compound & space group & case & method & remark & smallest bond length r(H–Hf) at the defect centre [Å] & total spin moment m$_{spin}$ [Bohr magnetons] \\
\hline
ordered Hf$_{0.5}$Zr$_{0.5}$O$_{2}$ & Pc & defect pair of a hydrogen interstitial defect and an oxygen vacancy ($\mathrm{H_{i}}$–$\mathrm{V_{O}}$), orthorhombic (polar), (001) planes occupied alternately by Hf and Zr, defect charge +1, O site with CN = 3, C1 local symmetry & r²SCAN & the H fills the vacancy; the structure may be metastable in r2SCAN & 2.101 & 0 \\
m-hafnium oxide & - & defect pair of a hydrogen interstitial defect and an oxygen vacancy ($\mathrm{H_{i}}$–$\mathrm{V_{O}}$), net charge -1, oxygen site of coordination number 4, defect symmetry C1 & r²SCAN & - & 1.968 & 0 \\